Relaxed structures from a DFT study of interstitial H in amorphous In-W oxide (In:W = 5:1)

They can include metastable forms and reference structures, such as a clean host or a free molecule. Learned potentials proposed many of the starting structures, and made any amorphous part.

A periodic cell (HIn50O105W10, charge +1), relaxed in r2SCAN:
166
Lattice="13.1715 0 0 0 13.1715 0 0 0 13.1715" pbc="T T T"
O 8.191 10.947 0.037
In 8.269 2.805 0.134
W 6.546 10.034 0.103
In 1.776 10.6 0.285
In 1.647 0.745 0.502
O 2.476 3.086 0.632
O 9.719 4.183 0.555
In 11.768 9.41 0.59
O 6.496 0.466 0.816
O 12.81 1.678 0.834
O 3.354 12.571 0.803
O 12.358 4.783 0.986
In 0.57 6.28 1.079
In 6.191 7.061 1.078
O 3.978 6.83 1.225
In 8.651 12.618 1.246
O 5.682 10.961 1.362
O 7.405 8.769 1.512
O 6.858 3.133 1.593
O 10.282 6.86 1.702
O 13.072 10.784 1.698
O 13.067 8.075 1.912
O 4.498 1.986 1.951
O 2.592 10.026 2.088
O 10.375 13.114 2.317
W 6.142 1.363 2.395
In 10.565 4.886 2.366
O 10.612 9.747 2.53
O 1.579 1.063 2.568
W 12.637 2.093 2.572
O 1.919 5.694 2.609
In 3.978 11.551 2.56
In 2.789 2.835 2.81
O 11.062 2.858 2.841
O 5.768 5.922 2.774
W 3.76 6.108 2.941
O 8.027 11.532 2.92
O 7.911 1.246 2.971
In 11.685 11.692 2.96
O 0.66 3.349 3.221
In 8.581 9.514 3.19
In 6.935 4.332 3.313
In 11.372 7.822 3.279
In 0.928 9.648 3.287
O 5.513 13.087 3.351
O 8.785 5.072 3.618
O 12.465 0.731 3.708
O 3.841 4.461 3.844
O 11.781 5.83 3.812
In 9.541 0.584 4.118
O 5.887 2.718 4.13
O 3.754 7.364 4.076
O 9.402 7.658 4.195
O 4.822 10.335 4.194
In 0.482 5.171 4.284
O 0.231 11.48 4.331
O 3.062 12.077 4.416
In 1.414 0.137 4.537
In 6.639 11.677 4.536
O 3.107 2.108 4.746
O 12.543 8.899 4.742
O 1.126 7.074 4.774
O 10.663 11.951 4.93
O 2.187 9.542 5.125
O 7.941 10.059 5.182
W 9.107 6.182 5.318
O 7.99 13.113 5.545
W 4.602 2.855 5.627
W 3.596 10.533 5.601
O 10.128 1.78 5.707
O 7.378 5.917 5.744
O 10.111 4.796 5.87
In 12.121 10.691 5.87
O 0.612 1.177 6.114
O 0.264 4.326 6.138
O 5.16 1.355 6.312
W 0.521 7.845 6.291
O 5.446 11.486 6.316
In 9.072 11.472 6.332
O 5.592 4.115 6.494
In 11.763 0.881 6.678
O 12.355 6.857 6.844
O 9.516 7.16 6.776
O 4.192 9.194 6.813
O 3.247 3.28 7.025
O 2.899 11.68 6.971
In 8.54 1.392 7.117
O 0.295 9.537 7.076
In 1.199 2.819 7.245
In 11.691 4.712 7.205
O 10.516 10.204 7.268
O 1.826 7.316 7.398
O 12.595 12.171 7.385
In 6.517 5.85 7.672
In 5.97 9.864 7.742
In 4.881 12.967 7.672
O 9.973 13.082 7.74
O 12.13 2.644 7.93
In 9.036 8.805 7.892
O 7.9 10.683 8.031
H 1.569 5.575 8.077
O 7.051 7.997 8.066
O 4.552 6.159 8.202
In 1.139 11.129 8.193
O 6.858 0.59 8.251
O 8.363 2.936 8.52
In 3.475 7.933 8.559
O 1.618 4.802 8.676
In 3.766 4.331 8.786
O 3.762 1.085 8.941
O 10.739 5.336 8.886
In 11.079 11.629 8.867
O 5.425 11.538 9.129
O 1.307 2.001 9.279
O 2.383 9.833 9.277
O 7.503 5.768 9.621
O 5.052 8.966 9.559
In 7.441 12.114 9.556
O 1.353 12.589 9.693
In 6.807 2.144 9.764
O 5.424 3.658 9.806
O 9.73 8.593 9.802
O 12.695 10.54 9.756
In 9.241 4.278 9.907
In 12.418 2.25 9.98
W 2.462 0.713 10.138
In 10.995 7.032 10.188
O 12.99 7.144 10.323
O 2.507 7.229 10.304
In 6.68 7.788 10.258
O 9.428 11.682 10.291
O 11.713 0.191 10.429
In 4.067 10.565 10.539
In 1.018 8.836 10.611
In 1.163 5.534 10.718
O 7.616 0.552 10.87
O 10.498 2.664 10.929
O 2.939 4.076 10.942
O 3.582 12.609 11.039
O 13.001 3.938 11.111
In 9.746 0.581 11.202
O 5.192 6.647 11.213
O 7.733 3.416 11.373
In 6.304 4.949 11.355
O 10.167 5.576 11.459
O 7.522 9.11 11.624
In 9.48 9.929 11.563
In 12.574 11.656 11.551
O 2.179 1.601 11.748
O 5.719 11.159 11.94
O 4.756 1.852 12.034
O 2.92 9.503 12.01
In 3.548 7.444 12.237
W 3.621 3.222 12.393
In 11.41 4.056 12.436
O 10.52 8.276 12.423
O 0.212 9.633 12.353
O 1.757 6.323 12.627
O 0.983 12.334 12.6
O 10.915 11.09 12.652
In 4.937 12.988 12.668
O 4.811 4.407 12.933
O 7.401 6.043 12.953
O 5.377 8.627 13.038
In 9.362 6.635 13.099
O 9.239 0.994 13.155

A periodic cell (HIn50O105W10, charge +1), relaxed in HSE06:
166
Lattice="13.1715 0 0 0 13.1715 0 0 0 13.1715" pbc="T T T"
O 8.182 10.951 0.038
In 8.288 2.805 0.125
W 6.541 10.054 0.1
In 1.762 10.594 0.278
In 1.657 0.747 0.508
O 9.731 4.172 0.547
O 2.521 3.043 0.624
In 11.759 9.435 0.584
O 6.491 0.45 0.842
O 3.352 12.59 0.833
O 12.842 1.697 0.85
O 12.332 4.847 0.937
In 0.548 6.314 1.06
In 6.212 7.082 1.053
O 3.998 6.86 1.172
In 8.645 12.61 1.245
O 5.653 10.938 1.356
O 7.393 8.794 1.508
O 6.894 3.105 1.601
O 10.212 6.844 1.726
O 13.033 10.787 1.706
O 13.03 8.094 1.893
O 4.535 1.995 1.984
O 2.55 10.056 2.087
O 10.341 13.099 2.342
W 6.161 1.348 2.405
In 10.55 4.888 2.364
O 10.588 9.738 2.541
O 1.59 1.072 2.587
W 12.687 2.104 2.578
O 1.902 5.8 2.585
In 3.961 11.546 2.575
O 5.768 5.93 2.712
In 2.827 2.817 2.821
O 11.136 2.893 2.832
W 3.747 6.146 2.881
O 8.001 11.54 2.912
O 7.893 1.256 3.032
In 11.649 11.678 2.962
O 0.709 3.372 3.201
In 8.563 9.529 3.177
In 6.918 4.349 3.28
In 11.351 7.814 3.26
In 0.896 9.654 3.277
O 5.516 13.092 3.363
O 8.765 5.064 3.646
O 12.473 0.735 3.684
O 3.822 4.502 3.729
O 11.825 5.834 3.748
O 3.794 7.37 4.035
In 9.52 0.549 4.142
O 5.884 2.766 4.164
O 9.395 7.646 4.207
O 4.81 10.367 4.205
In 0.494 5.171 4.277
O 0.191 11.46 4.328
O 3.043 12.084 4.419
In 1.371 0.089 4.531
In 6.624 11.674 4.543
O 12.55 8.866 4.738
O 3.145 2.187 4.779
O 1.156 7.038 4.834
O 10.646 11.906 4.924
O 2.198 9.548 5.095
O 7.925 10.064 5.152
W 9.084 6.198 5.33
W 3.579 10.528 5.611
O 7.993 13.084 5.57
O 10.137 1.737 5.716
W 4.641 2.847 5.663
O 10.135 4.847 5.85
O 7.368 5.924 5.774
In 12.103 10.662 5.868
O 0.611 1.165 6.098
O 0.264 4.301 6.126
O 5.196 1.356 6.341
W 0.507 7.828 6.304
In 9.064 11.437 6.324
O 5.429 11.487 6.334
O 5.573 4.127 6.538
In 11.774 0.868 6.695
O 9.475 7.18 6.78
O 4.191 9.2 6.814
O 12.354 6.842 6.858
O 2.859 11.639 6.958
In 8.566 1.366 7.134
O 3.262 3.252 7.067
O 0.288 9.531 7.058
In 1.222 2.799 7.223
In 11.695 4.68 7.186
O 10.501 10.19 7.268
O 1.797 7.34 7.431
O 12.586 12.15 7.371
In 6.505 5.89 7.685
In 4.933 12.966 7.692
O 9.988 13.064 7.739
In 5.955 9.87 7.763
O 12.145 2.628 7.928
In 9.027 8.802 7.933
O 7.895 10.673 8.022
H 1.59 5.587 8.1
O 7.04 8.019 8.113
O 4.547 6.169 8.225
In 1.117 11.108 8.201
O 6.881 0.589 8.262
O 8.392 2.914 8.525
In 3.46 7.935 8.568
O 1.647 4.815 8.692
In 3.786 4.33 8.787
O 3.75 1.021 8.936
O 10.74 5.3 8.864
In 11.073 11.611 8.856
O 5.456 11.536 9.149
O 1.309 1.975 9.269
O 2.36 9.834 9.3
O 7.49 5.766 9.616
O 5.021 8.974 9.564
In 7.473 12.114 9.551
O 1.347 12.575 9.693
In 6.839 2.153 9.763
O 5.423 3.63 9.829
O 9.791 8.582 9.803
O 12.679 10.56 9.759
In 9.241 4.272 9.905
In 12.425 2.261 9.977
W 2.452 0.691 10.128
In 11.016 6.992 10.127
O 12.992 7.139 10.332
O 2.503 7.239 10.312
In 6.642 7.804 10.289
O 9.442 11.665 10.281
O 11.719 0.213 10.448
In 4.058 10.569 10.549
In 1.016 8.824 10.625
In 1.172 5.533 10.721
O 7.677 0.565 10.831
O 10.511 2.676 10.931
O 2.944 4.057 10.952
O 3.559 12.59 11.049
O 12.998 3.948 11.091
In 9.769 0.589 11.209
O 5.184 6.64 11.219
In 6.311 4.952 11.344
O 7.744 3.429 11.376
O 10.177 5.592 11.44
In 12.576 11.671 11.546
O 7.52 9.157 11.584
In 9.488 9.922 11.557
O 2.189 1.578 11.735
O 4.758 1.818 12.033
O 2.928 9.505 12.026
O 5.708 11.181 11.956
In 3.54 7.446 12.23
O 0.213 9.643 12.347
W 3.639 3.194 12.378
In 11.413 4.079 12.415
O 10.493 8.304 12.474
O 1.739 6.344 12.617
O 10.92 11.094 12.629
O 0.961 12.333 12.638
In 4.909 12.98 12.687
O 4.829 4.365 12.91
O 7.415 6.086 12.915
O 5.417 8.637 12.997
In 9.38 6.636 13.086
O 9.219 0.982 13.151

A periodic cell (In50O105W10), relaxed in r2SCAN:
165
Lattice="13.1715 0 0 0 13.1715 0 0 0 13.1715" pbc="T T T"
W 6.558 10.038 0.102
O 8.198 10.946 0.068
In 8.197 2.763 0.182
In 1.808 10.571 0.256
In 1.603 0.678 0.477
O 2.448 3.171 0.606
O 9.651 4.162 0.585
In 11.795 9.388 0.578
O 6.566 0.474 0.7
O 3.315 12.451 0.742
O 12.787 1.656 0.846
O 12.273 4.795 1.037
In 0.517 6.256 0.979
In 6.204 7.052 1.118
O 3.958 6.823 1.158
In 8.618 12.661 1.262
O 5.666 10.901 1.377
O 4.482 1.814 1.506
O 7.402 8.751 1.534
O 6.877 3.155 1.722
O 13.088 10.761 1.681
O 10.13 6.827 1.779
O 13.008 8.03 1.869
O 2.584 9.964 2.076
O 10.422 13.113 2.298
W 6.11 1.378 2.353
In 10.414 4.86 2.439
O 1.553 0.987 2.529
O 1.842 5.739 2.535
O 10.607 9.717 2.515
In 3.953 11.517 2.539
W 12.623 2.093 2.586
In 2.852 2.681 2.643
O 5.697 5.865 2.737
O 7.921 1.071 2.807
W 3.684 6.056 2.844
O 11.045 2.856 2.858
O 8.049 11.496 2.92
In 11.676 11.653 2.936
O 0.681 3.323 3.172
In 8.577 9.489 3.207
O 5.474 13.032 3.228
In 11.346 7.793 3.272
In 0.919 9.63 3.277
O 3.737 4.342 3.646
In 6.739 4.318 3.6
O 12.485 0.787 3.801
O 8.652 5.044 3.777
O 11.696 5.801 3.841
O 5.7 2.445 3.87
O 3.695 7.253 4.041
In 9.556 0.578 4.088
In 0.431 5.152 4.229
O 9.38 7.654 4.242
O 4.819 10.33 4.187
O 0.231 11.497 4.308
O 3.04 12.06 4.401
In 6.632 11.697 4.489
In 1.411 0.158 4.575
O 3.14 1.953 4.59
O 1.07 7.064 4.708
O 12.534 8.917 4.703
O 10.637 11.918 4.883
O 2.197 9.519 5.122
O 7.907 10.072 5.199
W 9.116 6.204 5.411
O 7.991 13.155 5.514
W 4.45 2.858 5.55
O 5.681 4.192 5.572
W 3.595 10.538 5.59
O 10.153 1.784 5.677
In 12.12 10.717 5.849
O 10.113 4.817 5.96
O 7.426 6.006 5.986
O 0.212 4.283 6.07
O 0.723 1.272 6.189
W 0.563 7.868 6.248
O 5.443 11.545 6.282
In 9.063 11.497 6.306
O 5.209 1.512 6.376
In 11.834 0.968 6.664
O 9.627 7.226 6.818
O 4.253 9.22 6.8
O 3.323 3.421 6.9
O 12.427 6.875 6.873
O 0.285 9.565 7.034
O 2.893 11.673 6.955
In 8.574 1.424 7.113
In 11.747 4.796 7.239
O 1.923 7.423 7.279
O 10.525 10.262 7.256
O 12.618 12.225 7.345
In 1.193 2.966 7.382
In 4.923 13.02 7.643
In 6.005 9.903 7.737
O 9.996 13.125 7.715
In 6.64 5.967 7.898
In 9.097 8.854 7.938
O 12.137 2.691 7.976
O 4.621 6.178 8.04
O 7.925 10.729 8.024
O 6.882 0.618 8.243
O 7.123 8.075 8.19
In 1.137 11.119 8.18
O 8.371 2.968 8.525
In 3.516 7.937 8.513
O 1.672 4.595 8.735
In 3.723 4.483 8.838
In 11.093 11.687 8.839
O 3.762 1.1 8.922
O 10.76 5.353 8.925
O 5.441 11.56 9.105
O 2.392 9.81 9.259
O 1.268 1.9 9.363
O 5.564 3.836 9.536
O 5.061 8.978 9.561
In 7.457 12.141 9.555
O 12.69 10.556 9.7
O 1.452 12.517 9.71
In 6.787 2.172 9.767
O 7.63 5.856 9.764
O 9.844 8.66 9.82
In 9.283 4.261 9.941
In 12.41 2.244 10.019
W 2.5 0.693 10.153
In 11.011 7.035 10.242
O 2.547 7.162 10.223
O 13.011 7.121 10.285
O 9.445 11.7 10.292
O 11.72 0.188 10.432
In 6.664 7.844 10.377
In 4.072 10.571 10.528
In 1.151 5.466 10.603
In 1.065 8.776 10.594
O 7.637 0.58 10.848
O 10.489 2.657 10.945
O 3.086 4.061 11.045
O 3.64 12.594 11.045
O 5.143 6.587 11.104
In 9.75 0.579 11.216
O 12.994 3.901 11.182
O 7.715 3.398 11.392
In 6.329 4.951 11.362
O 10.201 5.55 11.499
In 12.58 11.613 11.507
O 7.586 9.151 11.632
In 9.525 9.94 11.571
O 2.275 1.554 11.809
O 4.858 1.854 11.828
O 2.936 9.451 11.98
O 5.723 11.143 11.954
In 3.544 7.393 12.192
O 0.231 9.605 12.314
O 10.54 8.239 12.437
W 3.719 3.158 12.452
In 11.383 4.005 12.5
O 1.699 6.341 12.526
O 0.976 12.289 12.552
O 10.946 11.069 12.652
In 4.953 13.03 12.683
O 7.379 6.129 12.888
O 4.944 4.328 12.981
O 5.449 8.577 12.969
In 9.36 6.608 13.11
O 9.287 1.018 13.162

A periodic cell (In50O105W10), relaxed in HSE06:
165
Lattice="13.1715 0 0 0 13.1715 0 0 0 13.1715" pbc="T T T"
W 6.554 10.054 0.113
O 8.181 10.957 0.079
In 8.212 2.775 0.183
In 1.799 10.563 0.255
In 1.604 0.678 0.48
O 2.467 3.108 0.596
O 9.669 4.161 0.575
In 11.794 9.388 0.563
O 6.54 0.455 0.729
O 3.304 12.463 0.772
O 12.805 1.657 0.862
O 12.268 4.841 0.978
In 0.524 6.27 0.972
O 3.977 6.839 1.139
In 6.225 7.067 1.107
In 8.593 12.668 1.277
O 5.641 10.877 1.383
O 7.397 8.768 1.538
O 4.498 1.802 1.578
O 6.895 3.127 1.72
O 13.053 10.747 1.687
O 10.095 6.814 1.784
O 12.991 8.032 1.844
O 2.552 9.99 2.08
O 10.396 13.087 2.313
W 6.116 1.359 2.376
In 10.418 4.863 2.428
O 1.55 0.998 2.54
O 1.852 5.781 2.521
O 10.591 9.699 2.52
W 12.656 2.097 2.59
In 2.864 2.671 2.649
In 3.941 11.514 2.561
O 5.709 5.863 2.694
O 7.924 1.062 2.827
O 11.099 2.885 2.839
W 3.693 6.063 2.813
O 8.025 11.493 2.923
In 11.643 11.628 2.929
O 0.706 3.337 3.165
In 11.342 7.785 3.247
In 8.568 9.501 3.199
In 0.898 9.649 3.272
O 5.482 13.027 3.253
In 6.737 4.32 3.567
O 3.747 4.353 3.569
O 12.484 0.796 3.788
O 8.642 5.047 3.791
O 11.742 5.804 3.774
O 5.749 2.443 3.893
O 3.736 7.229 4.025
In 9.541 0.544 4.099
In 0.442 5.148 4.23
O 9.387 7.644 4.241
O 4.807 10.357 4.208
O 0.199 11.493 4.299
O 3.017 12.058 4.408
In 6.619 11.681 4.503
In 1.386 0.135 4.574
O 3.183 1.974 4.593
O 12.551 8.896 4.691
O 1.097 7.03 4.751
O 10.621 11.876 4.872
O 2.206 9.509 5.105
O 7.9 10.072 5.182
W 9.097 6.223 5.408
O 5.646 4.22 5.538
O 7.998 13.13 5.533
W 4.48 2.855 5.556
W 3.571 10.531 5.607
O 10.162 1.749 5.673
In 12.111 10.708 5.845
O 10.145 4.878 5.929
O 7.416 6 5.989
O 0.212 4.287 6.074
O 0.72 1.28 6.169
W 0.557 7.865 6.248
In 9.059 11.473 6.296
O 5.415 11.562 6.305
O 5.256 1.546 6.405
In 11.847 0.969 6.671
O 9.563 7.252 6.814
O 4.259 9.229 6.807
O 3.341 3.405 6.899
O 12.429 6.88 6.875
O 2.829 11.618 6.94
O 0.271 9.566 7.014
In 8.603 1.413 7.116
In 11.749 4.793 7.231
O 1.902 7.461 7.301
O 10.515 10.266 7.258
O 12.611 12.22 7.329
In 1.204 2.968 7.37
In 4.993 13.047 7.663
O 10.013 13.128 7.715
In 5.987 9.931 7.765
In 6.646 6.067 7.884
O 12.148 2.69 7.972
In 9.097 8.871 7.967
O 7.921 10.736 8.013
O 4.632 6.179 8.077
O 7.118 8.124 8.233
In 1.105 11.092 8.197
O 6.921 0.628 8.251
O 8.404 2.962 8.52
In 3.508 7.935 8.521
O 1.704 4.579 8.733
In 3.747 4.46 8.824
In 11.086 11.697 8.831
O 3.748 1.04 8.914
O 10.755 5.351 8.907
O 5.474 11.575 9.13
O 1.27 1.875 9.342
O 2.368 9.808 9.29
O 5.527 3.772 9.615
O 5.036 8.989 9.566
In 7.494 12.15 9.551
O 7.597 5.855 9.744
O 12.659 10.587 9.699
O 1.437 12.504 9.713
In 6.84 2.188 9.761
O 9.873 8.647 9.823
In 9.284 4.271 9.934
In 12.417 2.25 10.011
W 2.485 0.669 10.141
In 11.029 7.022 10.216
O 2.553 7.16 10.228
O 13.02 7.115 10.292
O 9.457 11.696 10.289
In 6.634 7.865 10.414
O 11.721 0.21 10.456
In 4.064 10.574 10.541
In 1.165 5.46 10.589
In 1.087 8.748 10.624
O 7.688 0.598 10.817
O 10.501 2.674 10.942
O 3.058 4.038 11.037
O 12.988 3.914 11.147
O 5.148 6.593 11.127
O 3.615 12.578 11.054
In 9.769 0.597 11.231
O 7.729 3.419 11.396
In 6.328 4.953 11.355
O 10.201 5.566 11.48
In 12.58 11.621 11.505
O 7.582 9.196 11.609
In 9.53 9.932 11.563
O 2.249 1.53 11.784
O 4.819 1.816 11.867
O 2.944 9.442 11.999
O 5.701 11.149 11.981
In 3.543 7.385 12.198
O 0.239 9.607 12.305
W 3.704 3.142 12.427
In 11.389 4.033 12.47
O 1.697 6.348 12.517
O 10.523 8.247 12.456
O 10.953 11.049 12.63
O 0.949 12.278 12.595
In 4.925 13.012 12.71
O 4.925 4.301 12.948
O 7.39 6.149 12.872
O 5.485 8.582 12.954
In 9.371 6.602 13.103
O 9.257 1.011 13.162

A periodic cell (HIn50O105W10, charge +1), relaxed in r2SCAN:
166
Lattice="13.1715 0 0 0 13.1715 0 0 0 13.1715" pbc="T T T"
W 6.561 10.049 0.099
O 8.189 10.967 0.056
In 8.194 2.771 0.214
In 1.795 10.575 0.268
In 1.607 0.685 0.447
O 2.437 3.158 0.577
O 9.655 4.178 0.581
In 11.786 9.395 0.594
O 6.545 0.504 0.71
O 3.31 12.462 0.742
O 12.789 1.673 0.808
O 12.285 4.788 1.02
In 0.511 6.267 1.02
In 6.213 7.066 1.127
O 3.966 6.853 1.181
In 8.601 12.677 1.259
O 5.668 10.914 1.372
O 7.408 8.771 1.523
O 4.458 1.805 1.592
O 6.845 3.171 1.728
O 13.088 10.772 1.684
O 10.144 6.823 1.789
O 13.017 8.043 1.899
O 2.586 9.965 2.079
O 10.402 13.099 2.295
W 6.093 1.384 2.379
In 10.419 4.853 2.442
O 1.558 0.995 2.501
O 10.618 9.714 2.541
In 3.961 11.512 2.537
W 12.621 2.084 2.552
O 1.849 5.734 2.556
In 2.833 2.7 2.653
O 7.921 1.093 2.803
O 11.046 2.845 2.842
O 5.706 5.886 2.751
W 3.695 6.07 2.856
O 8.048 11.502 2.921
In 11.672 11.66 2.941
O 0.676 3.308 3.178
In 8.584 9.498 3.204
O 5.483 13.027 3.249
In 11.349 7.783 3.287
In 0.921 9.618 3.278
O 3.751 4.345 3.636
In 6.731 4.325 3.608
O 12.482 0.74 3.719
O 8.647 5.048 3.771
O 11.724 5.784 3.832
O 5.723 2.453 3.924
In 9.533 0.573 4.079
O 3.699 7.252 4.067
In 0.449 5.135 4.23
O 4.824 10.32 4.194
O 9.391 7.65 4.255
O 0.224 11.457 4.313
O 3.042 12.046 4.39
In 1.395 0.109 4.51
In 6.635 11.681 4.496
O 3.122 1.982 4.618
O 12.544 8.879 4.734
O 1.091 7.036 4.755
O 10.665 11.948 4.915
O 2.201 9.505 5.127
O 7.924 10.065 5.197
W 9.104 6.202 5.407
O 7.986 13.141 5.519
W 4.446 2.863 5.572
O 5.629 4.226 5.609
W 3.596 10.525 5.592
O 10.139 1.782 5.665
O 10.106 4.806 5.937
In 12.121 10.679 5.857
O 7.401 6.01 5.954
O 0.662 1.202 6.102
O 0.28 4.322 6.118
W 0.541 7.832 6.276
O 5.444 11.531 6.292
In 9.07 11.49 6.31
O 5.219 1.533 6.404
In 11.787 0.893 6.635
O 9.593 7.198 6.839
O 4.239 9.205 6.815
O 12.39 6.848 6.869
O 2.893 11.669 6.946
O 3.293 3.401 6.96
In 8.573 1.413 7.107
O 0.304 9.526 7.059
In 11.718 4.729 7.219
In 1.184 2.841 7.273
O 10.529 10.243 7.262
O 12.618 12.186 7.346
O 1.87 7.309 7.362
In 4.949 13.017 7.646
O 10.003 13.111 7.712
In 5.994 9.908 7.75
O 12.156 2.644 7.932
In 6.631 6.013 7.867
In 9.09 8.85 7.942
O 7.926 10.724 8.027
H 1.598 5.596 8.066
O 4.6 6.153 8.072
O 7.11 8.085 8.193
In 1.149 11.125 8.17
O 6.904 0.602 8.251
O 8.39 2.954 8.528
In 3.504 7.947 8.528
O 1.647 4.812 8.655
In 11.104 11.669 8.847
O 3.794 1.12 8.902
In 3.776 4.421 8.853
O 10.778 5.321 8.919
O 5.446 11.564 9.121
O 1.356 2.061 9.283
O 2.397 9.838 9.265
O 5.549 3.763 9.636
O 5.051 8.977 9.569
In 7.475 12.125 9.569
O 1.4 12.637 9.617
O 7.608 5.843 9.74
O 12.724 10.562 9.72
In 6.832 2.152 9.775
O 9.847 8.651 9.822
In 9.284 4.258 9.943
In 12.452 2.253 9.991
W 2.512 0.727 10.118
In 11.01 7.02 10.218
O 13.009 7.144 10.294
O 2.529 7.196 10.255
O 9.471 11.7 10.294
O 11.742 0.201 10.427
In 6.655 7.842 10.388
In 4.077 10.583 10.537
In 1.046 8.825 10.594
In 1.147 5.53 10.716
O 7.652 0.562 10.866
O 10.528 2.663 10.933
O 2.99 4.085 10.933
O 3.608 12.632 11.018
O 13.009 3.935 11.146
O 5.138 6.583 11.107
In 9.773 0.592 11.224
O 7.731 3.398 11.409
In 6.342 4.953 11.37
O 10.203 5.552 11.49
In 12.566 11.626 11.528
O 7.569 9.193 11.604
In 9.528 9.936 11.573
O 2.182 1.598 11.746
O 4.761 1.859 11.866
O 2.933 9.479 11.985
O 5.7 11.163 11.958
In 3.562 7.432 12.209
O 0.22 9.606 12.335
W 3.64 3.197 12.381
In 11.391 4.002 12.485
O 10.526 8.247 12.46
O 1.001 12.289 12.519
O 1.736 6.349 12.596
O 10.937 11.077 12.666
In 4.943 13.03 12.696
O 4.856 4.361 12.919
O 7.38 6.141 12.889
O 5.455 8.583 12.961
In 9.372 6.592 13.119
O 9.29 1.033 13.165

A periodic cell (HIn50O105W10, charge +1), relaxed in HSE06:
166
Lattice="13.1715 0 0 0 13.1715 0 0 0 13.1715" pbc="T T T"
W 6.556 10.068 0.109
O 8.171 10.978 0.07
In 8.213 2.784 0.211
In 1.786 10.576 0.265
In 1.612 0.694 0.445
O 2.466 3.103 0.557
O 9.674 4.178 0.572
In 11.782 9.403 0.583
O 6.524 0.484 0.742
O 12.81 1.683 0.819
O 3.301 12.477 0.766
O 12.276 4.847 0.959
In 0.515 6.29 1.012
In 6.232 7.084 1.11
O 3.984 6.878 1.157
In 8.577 12.684 1.275
O 5.639 10.894 1.375
O 7.397 8.791 1.528
O 4.476 1.796 1.65
O 6.866 3.141 1.723
O 13.05 10.764 1.691
O 10.095 6.81 1.803
O 12.995 8.052 1.88
O 2.549 9.994 2.081
O 10.37 13.074 2.315
W 6.1 1.366 2.403
In 10.418 4.855 2.436
O 1.557 1.006 2.508
O 1.853 5.79 2.543
W 12.657 2.088 2.554
O 10.597 9.697 2.551
In 3.946 11.509 2.555
In 2.847 2.69 2.655
O 5.716 5.883 2.699
O 7.917 1.087 2.833
O 11.105 2.876 2.823
W 3.701 6.084 2.818
O 8.019 11.502 2.926
In 11.638 11.639 2.939
O 0.704 3.322 3.166
In 8.571 9.511 3.198
In 11.337 7.773 3.267
In 0.893 9.629 3.268
O 5.487 13.028 3.275
O 3.757 4.362 3.541
In 6.726 4.33 3.566
O 12.482 0.743 3.698
O 8.635 5.042 3.794
O 11.771 5.786 3.763
O 5.759 2.463 3.941
In 9.514 0.535 4.097
O 3.745 7.229 4.051
In 0.462 5.13 4.229
O 4.81 10.348 4.211
O 9.39 7.633 4.266
O 0.188 11.443 4.306
O 3.018 12.044 4.391
In 1.362 0.075 4.504
In 6.619 11.668 4.511
O 3.156 2.018 4.625
O 12.556 8.851 4.726
O 1.118 7.001 4.796
O 10.646 11.899 4.907
O 2.209 9.493 5.102
O 7.912 10.063 5.179
W 9.088 6.211 5.415
O 7.99 13.114 5.543
W 4.473 2.859 5.583
O 5.576 4.259 5.58
W 3.569 10.516 5.604
O 10.146 1.743 5.665
O 10.152 4.862 5.906
In 12.107 10.658 5.855
O 7.4 5.979 5.981
O 0.655 1.194 6.083
O 0.283 4.304 6.115
W 0.536 7.822 6.277
O 5.413 11.547 6.315
In 9.064 11.461 6.302
O 5.273 1.565 6.431
In 11.796 0.886 6.648
O 9.537 7.215 6.845
O 4.241 9.216 6.822
O 12.398 6.84 6.872
O 2.822 11.613 6.922
O 3.307 3.376 6.974
O 0.292 9.519 7.041
In 8.602 1.399 7.116
In 11.73 4.713 7.211
In 1.198 2.822 7.255
O 10.516 10.237 7.265
O 12.606 12.17 7.334
O 1.856 7.337 7.379
In 5.023 13.044 7.665
O 10.02 13.105 7.713
In 5.976 9.931 7.775
O 12.165 2.636 7.929
In 6.63 6.086 7.872
In 9.084 8.859 7.975
O 7.92 10.726 8.019
H 1.623 5.599 8.07
O 4.607 6.159 8.107
O 7.1 8.126 8.237
In 1.117 11.099 8.182
O 6.943 0.613 8.264
O 8.424 2.947 8.527
In 3.494 7.95 8.538
O 1.679 4.821 8.658
In 3.797 4.409 8.843
In 11.095 11.664 8.839
O 3.777 1.06 8.887
O 10.779 5.309 8.901
O 5.479 11.579 9.143
O 1.353 2.03 9.257
O 2.375 9.84 9.291
O 5.026 8.992 9.574
In 7.51 12.132 9.568
O 1.39 12.619 9.618
O 5.527 3.718 9.689
O 7.587 5.845 9.73
O 12.698 10.584 9.723
In 6.88 2.171 9.775
O 9.876 8.634 9.828
In 9.287 4.266 9.938
In 12.457 2.261 9.985
W 2.5 0.701 10.102
In 11.028 6.999 10.177
O 13.014 7.144 10.312
O 2.53 7.207 10.264
O 9.484 11.689 10.29
In 6.625 7.87 10.422
O 11.743 0.224 10.451
In 4.071 10.59 10.549
In 1.056 8.812 10.616
In 1.161 5.532 10.712
O 7.708 0.581 10.834
O 10.54 2.681 10.934
O 2.982 4.065 10.916
O 3.586 12.621 11.023
O 13.007 3.949 11.113
O 5.144 6.594 11.129
In 9.794 0.608 11.24
O 7.745 3.42 11.412
In 6.348 4.963 11.363
O 10.207 5.572 11.47
In 12.566 11.637 11.525
O 7.565 9.24 11.582
In 9.533 9.928 11.569
O 2.17 1.578 11.716
O 4.739 1.826 11.893
O 2.941 9.481 12.002
O 5.681 11.176 11.982
In 3.559 7.435 12.212
O 0.227 9.614 12.33
W 3.639 3.181 12.351
In 11.399 4.034 12.457
O 10.503 8.264 12.495
O 1.737 6.354 12.589
O 10.943 11.065 12.642
O 0.972 12.288 12.561
In 4.92 13.018 12.723
O 4.849 4.335 12.884
O 7.395 6.164 12.874
O 5.489 8.593 12.94
In 9.387 6.589 13.114
O 9.261 1.026 13.167
